DFT results

## PdAgTl2Cl6 (I4/m), In_Tl, 1 in 6
DFT-PBEsol results
density of states within about 0.4 eV of the Fermi level: 0.221 states/eV per atom

## LaAu4ZnAl2 (R-3m), neutral Al_Au (4-fold site), 32-atom cell
DFT-HSE06 results
density of states within about 0.4 eV of the Fermi level: 0.332 states/eV per atom

## YScTe (P4/nmm)
DFT-r2SCAN results
density of states within about 0.4 eV of the Fermi level: 0.790 states/eV per atom

## Sc3Ni7P4 (C2/m), Cu_Ni (site 2 of 4), 1 in 14
DFT-r2SCAN results
density of states within about 0.4 eV of the Fermi level: 0.546 states/eV per atom

## ZnGeSe (P3m1)
vdW-DF3-opt2 results
density of states within about 0.4 eV of the Fermi level: 0.353 states/eV per atom

## Ba2CuZnO4 (P4/mmm)
HISS results
density of states within about 0.4 eV of the Fermi level: 0.074 states/eV per atom

## MgRuCo2C (P4/mmm)
DFT-PBEsol results
density of states within about 0.4 eV of the Fermi level: 0.960 states/eV per atom
spin polarisation near the Fermi level: -40.97 %
largest spin moment on one atom: 0.834 μB

## FePtPd3Ni3 (P-4m2), Al_Ni (next to 4 Ni, 4 Pd and 4 Pt), 1 in 12
DFT-r2SCAN results
density of states within about 0.4 eV of the Fermi level: 0.865 states/eV per atom
spin polarisation near the Fermi level: -62.22 %
net spin moment of the cell: 26.33 μB
largest spin moment on one atom: 3.435 μB

## Pd5Au2Zn2 (C2/m), neutral V_Pd (next to 3 Au, 6 Pd and 3 Zn), 36-atom cell
optPBE-vdW results
density of states within about 0.4 eV of the Fermi level: 0.505 states/eV per atom

## NiCo3 (Pm-3m)
DFT-r2SCAN results
density of states within about 0.4 eV of the Fermi level: 0.847 states/eV per atom
spin polarisation near the Fermi level: -70.89 %
largest spin moment on one atom: 1.924 μB

## Hf2Ru6C (Fm-3m), neutral V_Ru, 36-atom cell
DFT-HSE06 results
density of states within about 0.4 eV of the Fermi level: 0.563 states/eV per atom

## UAuCu4 (F-43m)
PBEsol+SOC results
remark: not the ground state; doubtful: the run may have ended in a false, metastable or unconverged electronic or spin state
density of states within about 0.4 eV of the Fermi level: 1.282 states/eV per atom
largest spin moment on one atom: 0.034 μB